First-principles data

formula  symmetry  system  theory  calculated highest occupied to lowest unoccupied eigenvalue gap [eV]  M$_{tot}$ per cell [Bohr magnetons]  largest local spin magnetic moment μ$_{spin}$ [Bohr magnetons]
scheelite-type SrWO$_{4}$  -  nitrogen substitutional on oxygen (N$_{\mathrm{O}}$), 12.5% N  PBE0  2.878  1  0.570
BaB2S4  Cc  neutral B interstitial, 28-atom cell  HSE06@PBE  1.414  1  0.109